Calculated properties

We ran r2SCAN meta-GGA on In2AlAs3 (space group P-3m1) (remark: doubtful: it includes the strain energy of another functional's geometry) and found that its heat of formation is -0.18 eV atom⁻¹.